- pre-perovskite PbTiO3: r2SCAN with HSE06 band edges p type limit above valence band 0.84 eV, n type limit below conduction band 0.32 eV
- monoclinic GaVO4 (C2/m, monoclinic): r2SCAN with HSE06 band edges (remark: only lower bounds) p type limit above valence band 2.15 eV, n type limit below conduction band 0.41 eV
- K-phase YSiO2N (C2/c, monoclinic): r2SCAN with HSE06 band edges (remark: By its imaginary polar vibration the perfect crystal would distort at 0 K, and these numbers are for the undistorted form) p type limit above valence band 2.53 eV, n type limit below conduction band 1.70 eV
- 3R-AgInO2: r2SCAN with HSE06 band edges p type limit above valence band -0.32 eV, n type limit below conduction band -0.77 eV
- monoclinic Cu3In2GaSe6 (C2, monoclinic): r2SCAN with HSE06 band edges p type limit above valence band -0.18 eV, n type limit below conduction band 0.00 eV
- okayamalite (Ca2SiB2O7): r2SCAN with HSE06 band edges p type limit above valence band 1.56 eV, n type limit below conduction band 2.65 eV
- Ba4MgSi2N6 (Fddd): r2SCAN with HSE06 band edges p type limit above valence band 0.46 eV, n type limit below conduction band -0.17 eV
- CaZrV2O8 (I-4m2): r2SCAN with HSE06 band edges p type limit above valence band 2.57 eV, n type limit below conduction band 0.42 eV